WC run on tetragonal Zr-Au-Al compound Zr2AuAl2 (space group P4/mbm), (1 0 0) facet, 19.7 Å film (remark: doubtful: it includes the strain energy of another functional's geometry) finished: surface energy = 2.1 J/m2
r2SCAN run on triclinic W-Mo compound W2Mo13 (space group P-1), (1 0 0) facet, 10.2 Å film finished: surface energy = 3.4 J/m2
HSE06 run on rhombohedral InAu2Sb (indium gold antimonide) (space group R-3m), (11-20) facet, 6.3 Å film (remark: doubtful: it includes the strain energy of another functional's geometry) finished: surface energy = 0.6 J/m2
r2SCAN run on orthorhombic HfTiAuN (hafnium titanium gold nitride) (space group Cmcm), (0 0 1) facet, 8.6 Å film finished: surface energy = 1.9 J/m2
PBEsol run on tetragonal InSn2Se4 (indium tin selenide) (space group I-42d), (1 1 0) facet, 7.0 Å film finished: surface energy = 0.3 J/m2
PET-MAD-S 1.6 (machine-learned potential) run on tetragonal Cs2CdGeTe4 (space group I-42m), (1 0 0) facet, 13.5 Å film finished: surface energy = 0.2 J/m2
PET-MAD-S 1.6 (machine-learned potential) run on Sc6IrAs2 (space group P-62m), (10-10) surface, 12.6 Å film finished: surface energy = 1.0 J/m2
HSE06 run on orthorhombic Y2BiSbO8 (space group Cmmm), (0 1 0) facet, 7.2 Å film finished: surface energy = 0.6 J/m2
PBEsol run on tetragonal Rb4KF5 (rubidium potassium fluoride) (space group I4/mmm), (1 0 0) facet, 5.9 Å film finished: surface energy = 0.4 J/m2
PET-OMat-S (machine-learned potential) run on Mg3PdAl3Ge2 (space group P-62m), (10-10) surface, 5.8 Å film finished: surface energy = 0.9 J/m2
EAM (force field) run on tetragonal Ti-W-Co compound Ti4WCo3 (space group P4/mmm), (1 1 0) facet, 4.3 Å film finished: surface energy = 1.8 J/m2
PBEsol run on tetragonal Hf-Cu-Zn compound Hf4CuZn3 (space group P4/mmm), (1 1 0) facet, 9.1 Å film finished: surface energy = 2.0 J/m2
HSE06 run on monoclinic Y6Bi3TeSe2 (space group C2/m), (0 1 0) facet, 6.4 Å film (remark: doubtful: it includes the strain energy of another functional's geometry) finished: surface energy = 1.0 J/m2
r2SCAN+SOC run on monoclinic Sr2GaSbP (space group P21/m), (1 0 0) facet, 13.9 Å film (remark: doubtful: it includes the strain energy of another functional's geometry) finished: surface energy = 0.4 J/m2
PET-OMAD-S (machine-learned potential) run on trigonal Ti-Nb-Al compound Ti2NbAl3 (space group P-3m1), (11-20) facet, 9.0 Å film finished: surface energy = 1.7 J/m2
LDA run on orthorhombic Ir2Si (iridium silicide) (space group Pnma), (1 0 0) facet, 13.1 Å film (remark: doubtful: it includes the strain energy of another functional's geometry) finished: surface energy = 2.8 J/m2
MACE-MPA-0 (machine-learned potential) run on A15 Cr, (0 0 1) facet, 8.4 Å film finished: surface energy = 3.1 J/m2; vs observed: Cr (Im-3m): mean surface energy = 2.3 J/m² (solid-vapor, at the melting point)
SevenNet-l3i5 (machine-learned potential) run on tetragonal Sr-Ag-Zn compound Sr5AgZn4 (space group P4/mmm), (1 0 1) facet, 14.9 Å film finished: surface energy = 0.4 J/m2
r2SCAN run on orthorhombic GaTaO4 (gallium tantalum oxide) (space group Pnc2), (0 1 0) facet, 11.6 Å film finished: surface energy = 2.0 J/m2
PBEsol run on TiNiP (space group Pnma), (001) surface, 6.9 Å film finished: surface energy = 2.5 J/m2
HSE06 run on trigonal Sc-Au-In compound Sc2Au3In (space group P-3m1), (10-10) facet, 12.3 Å film (remark: doubtful: it includes the strain energy of another functional's geometry) finished: surface energy = 1.2 J/m2
HSE06 run on rhombohedral Al5As3Sb2 (space group R3m), (11-20) facet, 8.3 Å film finished: surface energy = 0.6 J/m2
HSE06 run on monoclinic CoPSe (space group P21/c), (1 0 0) facet, 11.1 Å film (remark: doubtful: it includes the strain energy of another functional's geometry) finished: surface energy = 0.6 J/m2
r2SCAN+D3(BJ)-ATM run on rhombohedral La-Pd-Ag compound La3Pd2Ag (space group R-3c), (11-20) facet, 11.5 Å film finished: surface energy = 1.0 J/m2